DFT results

ordered Hf0.5Ti0.5Se1.5Te0.5 (P2_1/m, #11), niobium replacing titanium, 1 in 4; PBEsol; electronic DOS in a window of about ±0.4 eV centered on the Fermi energy 0.430 states/eV per atom
CaAg2Ga intermetallic (Pnma, #62); r2SCAN; electronic DOS in a window of about ±0.4 eV centered on the Fermi energy 0.333 states/eV per atom
niobium(II) oxide (NbO) (Pm-3m, #221), lithium replacing niobium, 16.7% Li; sX-LDA; electronic DOS in a window of about ±0.4 eV centered on the Fermi energy 0.320 states/eV per atom
NbSSe3W (Pmn2_1, #31); OFR2; electronic DOS in a window of about ±0.4 eV centered on the Fermi energy 0.427 states/eV per atom
yttrium zinc nitride (Y4ZnN3) (P6_3/mmc, #194), neutral zinc vacancy defect, 48-atom cell; HSE06; electronic DOS in a window of about ±0.4 eV centered on the Fermi energy 0.296 states/eV per atom
AsLa4S2Sn (P2/m, #10), neutral hydrogen interstitial, 32-atom cell; PBEsol; electronic DOS in a window of about ±0.4 eV centered on the Fermi energy 0.370 states/eV per atom
Sc8Se3S3 (C2/m); PBEsol; electronic DOS in a window of about ±0.4 eV centered on the Fermi energy 0.537 states/eV per atom; mixing enthalpy with respect to Cmmm Sc4S3 and Cmmm Sc4Se3 13.23 meV/atom
titanium mononitride (TiN) (Pm-3m, #221); r2SCAN+rVV10; electronic DOS in a window of about ±0.4 eV centered on the Fermi energy 0.804 states/eV per atom
Pd3Au2Al intermetallic (Cmmm, #65), zinc replacing palladium (13-fold site), 16.7% Zn; HSE06; electronic DOS in a window of about ±0.4 eV centered on the Fermi energy 0.235 states/eV per atom
Mn3Co3Ni4 intermetallic (P4mm, #99); WC; electronic DOS in a window of about ±0.4 eV centered on the Fermi energy 1.571 states/eV per atom; spin polarization P close to the Fermi level 3.15 %; maximum spin magnetic moment on a single atom 1.816 Bohr magnetons
Y5Ir2In4 intermetallic (Pbam, #55), neutral indium on the iridium site, 44-atom cell; PBEsol; electronic DOS in a window of about ±0.4 eV centered on the Fermi energy 0.571 states/eV per atom
La2Pd2In intermetallic (P4/mbm, #127), platinum replacing palladium, 1 in 12; PBEsol; electronic DOS in a window of about ±0.4 eV centered on the Fermi energy 0.654 states/eV per atom
manganese gallium germanide (MnGaGe) (P4/nmm, #129), aluminum replacing germanium, 1 in 8; r2SCAN+rVV10 (remark: doubtful: the cells may be in different spin or electronic states, so their differences needn't come from the stated change); electronic DOS in a window of about ±0.4 eV centered on the Fermi energy 0.427 states/eV per atom; spin polarization P close to the Fermi level 13.26 %; total magnetization of the cell 19.04 Bohr magnetons; maximum spin magnetic moment on a single atom 2.704 Bohr magnetons
ordered In0.6Ga0.4Te (C2/m, #12), neutral tellurium on the indium site (site 2 of 2), 30-atom cell; LDA; electronic DOS in a window of about ±0.4 eV centered on the Fermi energy 0.434 states/eV per atom
Sc8As3Te3Se (R-3m); r2SCAN+D3(BJ)+SOC; electronic DOS in a window of about ±0.4 eV centered on the Fermi energy 0.528 states/eV per atom
W6Se3S (Amm2); GFN1-xTB (tight binding); electronic DOS in a window of about ±0.4 eV centered on the Fermi energy 0.668 states/eV per atom